Simulation summary

Task: estimate the DFT (PBEsol) result for an intermetallic Ca4ZnAl(110) slab (space group P4/mmm, no. 123) (10.4 Å film).
Answer: work function Φ 3.01 eV

Q: What does r2SCAN meta-GGA give for the (010) surface of ScTeSe (space group Cmcm) (7.2 Å film)?
A: The work function Φ is 6.17 eV.